DFT results

Formula  Symmetry  System  Theory  Theoretical widest DOS gap near the Fermi level E_F [eV]  Theoretical occupied-unoccupied gap [eV]  lab value
P  -  Sb_P center in a sheet, with 5.56% antimony  HSE06@PBE  2.355  2.355  -
SrSnS3  Pnma  neutral Sn vacancy, 40-atom cell  r²SCAN  0.713  0.713  -
ordered Sb2Se0.5Te2.5  -  2D slab  HSE06@PBE  0.905  0.905  -
KRbSe3  #1  Te_Se center (site 2 of 4), 1 out of 18  DFT-LDA  0.566  0.566  -
B6N5P  #146  -  r²SCAN  4.084  4.084  -
willemite-II Si3N4  -  -  HSE03  5.260  5.260  Si3N4 (amorphous): band gap = 5.0 eV (298 K)
CO2  #152  Ge_C center, 1 out of 9  PW91  5.186  5.186  -
Ga3PO7  #160  neutral O_i center, 33 atoms per supercell  r²SCAN  3.125  3.125  -